DFT results

| Formula | Symmetry | Functional | Calculated E_gap [eV] |
|---|---|---|---|
| CoRuHfSc | P4mm | TM | 0.00 |